DFT results

compound & space group & method & result \\
\hline
CeCuNTe & P4/nmm & HSE06 & theoretical minimum vertical gap between the valence and conduction bands 0.82 eV; theoretical band-gap energy (incl. SOC) 0.53 eV; theoretical direct band gap with SOC 0.53 eV \\
Mn3VI8 & R-3m, no. 166 & HSE06 & theoretical minimum vertical gap between the valence and conduction bands 3.14 eV; theoretical band-gap energy (incl. SOC) 2.99 eV \\
CaSnCl4 & C2/m, no. 12 & HSE06 & theoretical minimum vertical gap between the valence and conduction bands 3.94 eV; theoretical band-gap energy (incl. SOC) 3.76 eV; theoretical direct band gap with SOC 3.88 eV \\
NH4Sc(NH3)F4 & C2 & r²SCAN+rVV10 & theoretical minimum vertical gap between the valence and conduction bands 6.13 eV \\
La2CuAlS5 & Cmc21, no. 36 & HSE06 & theoretical minimum vertical gap between the valence and conduction bands 2.10 eV; theoretical band-gap energy (incl. SOC) 1.86 eV \\
Mg4GeSi & R-3m, no. 166 & HSE06 & theoretical minimum vertical gap between the valence and conduction bands 1.32 eV; theoretical band-gap energy (incl. SOC) 0.48 eV \\
SrSnSe2 & Pmn21, no. 31 & r²SCAN+rVV10 & theoretical minimum vertical gap between the valence and conduction bands 0.81 eV; theoretical band-gap energy (incl. SOC) 0.74 eV \\
YTaPd2Sn2 & Pmn21 & r²SCAN & theoretical minimum vertical gap between the valence and conduction bands 0.54 eV; theoretical band-gap energy (incl. SOC) 0.39 eV \\